DFT results

With OFR2, we obtain for ScBiS2 (C2/c) a D(E) averaged from about 0.2 eV below to about 0.2 eV above E<sub>F</sub> of 0.128 states/eV per atom. Calculations on intermetallic Ba<sub>2</sub>CuAl (R3m) with LDA yield a D(E) averaged from about 0.2 eV below to about 0.2 eV above E<sub>F</sub> of 0.908 states/eV per atom and an average Fermi velocity of 3.131 10⁵ m/s. Calculations on NiAl2 (P21/m) with mBEEF yield a D(E) averaged from about 0.2 eV below to about 0.2 eV above E<sub>F</sub> of 0.424 states/eV per atom. Calculations on GeSiC (P3m1) with mBEEF yield a D(E) averaged from about 0.2 eV below to about 0.2 eV above E<sub>F</sub> of 0.171 states/eV per atom.